First-principles data

| Crystal | Symmetry | Theory | Formation energy [eV per atom] |
|---|---|---|---|
| barium magnesium manganese arsenide (BaMgMn₄As₄) | I4̄m2 | r2SCAN | -0.77 |
| Li2BaAg2 | P4/nmm | r²SCAN+rVV10 | -0.06 |
| VMn4P4 | I4/m | PBEsol | -0.62 |
| barium bismuth telluride (BaBi₂Te₄) | I4̄2d | r²SCAN+rVV10 | -0.69 |